Calculated properties

formula & space group & system & method & remark & calculated band-gap energy [eV] & lab value \\
\hline
CaTi6O13 & P-1 & - & r2SCAN & - & 3.14 & - \\
KTaSe3 & Cmc21 & - & r2SCAN & - & 0.00 & - \\
Ba2CuZn2Sb3 & P63/mmc & - & HSE06 & - & 0.00 & - \\
hexagonal Cs$_2$NiBr$_6$ & P6$_3$mc, hexagonal & no spin & r²SCAN+rVV10 & - & 0.63 & - \\
orthorhombic Ba$_4$Fe$_4$O$_9$ & Fmmm, orthorhombic & - & r²SCAN+U & - & 2.19 & - \\
TlInS2-III & P63/mmc & - & r²SCANh & - & 1.10 & TlInS2 (C2/c): band gap = 2.2 eV (indirect) \\
Zn$_{4}$CsAs$_{3}$ & P4/mmm & - & r2SCAN & - & 0.20 & - \\
orthorhombic La$_2$PtAuZn$_2$ & Pmc2$_1$, orthorhombic & - & PBE & - & 0.00 & - \\
NiAs-type MoN & P63/mmc & - & LDA & - & 0.00 & MoN (phase not stated): band gap = 0 eV (a metal, no gap) \\
triclinic Cu$_2$PdCl$_4$ & P-1, triclinic & no spin & HSEsol & - & 1.68 & - \\
defect chalcopyrite CdGa$_2$Se$_4$ & - & - & HSE06 & - & 2.38 & band gap = 2.43 eV (single crystal, photoelectric measurements) \\
tetragonal KPt$_2$Zn$_2$ & I4/mmm, tetragonal & - & r2SCAN & - & 0.00 & - \\
orthorhombic B$_2$H$_6$ & Cmce, orthorhombic & - & HSE06 & - & 5.79 & - \\
tetragonal K$_2$CrI$_4$ & I4/mmm, tetragonal & - & r2SCAN & - & 1.98 & - \\
monoclinic BaSeO$_3$ & P2$_1$/m, monoclinic & - & HSE06 & - & 5.36 & - \\
orthorhombic PSeS & Fdd2, orthorhombic & - & HSE06 & - & 2.10 & - \\
orthorhombic Mn$_3$RhPt$_4$ & Cmmm, orthorhombic & - & r2SCAN & - & 0.00 & - \\
monoclinic CrAs$_2$O$_7$ & P2$_1$, monoclinic & - & r²SCANh & - & 1.94 & - \\
tetragonal Cs$_4$CoO$_2$Te & I4$_1$/amd, tetragonal & - & r2SCAN & - & 0.86 & - \\
rhombohedral Ba$_3$Dy$_2$O$_6$ & R-3c, rhombohedral & - & HSE06 & 4f levels left out & 4.95 & - \\
F7KMnZr & Cmcm, No. 63 & - & PBE & - & 2.81 & - \\
trigonal ordered Hg$_{0.2}$Cd$_{0.8}$ & P-3m1, trigonal & - & r2SCAN & - & 0.00 & - \\
EuCN2 & Pnnm & - & r²SCAN+rVV10 & - & 0.62 & - \\
rhombohedral Bi$_3$AlO$_6$ & R3, rhombohedral & - & HSE06 & - & 3.17 & - \\